Simulation summary

r2SCAN+SOC run on Cd2SnGeBr8 (space group P-1) finished: average electron effective mass = 0.52 m_0
HSE06+D3(BJ) run on TeAsBr (space group P3m1) finished: average electron effective mass = 0.25 m_0
r2SCAN+rVV10 run on MgCd5ZnTe7 (space group R3m) finished: average electron effective mass = 0.12 m_0
LDA run on Be2TeSe (space group Cmmm) finished: average electron effective mass = 0.44 m_0
TASK run on Mg3Ga2O6 (space group R3m) finished: average electron effective mass = 0.36 m_0
r2SCAN+D3(BJ) run on Ag4TeSe (space group P4mm) finished: average electron effective mass = 0.21 m_0
r²SCAN run on CsAgTe (space group P-6m2) finished: average electron effective mass = 0.11 m_0
r2SCAN+D3(BJ)-ATM run on ScNbO4 (space group C2/c) finished: average electron effective mass = 1.55 m_0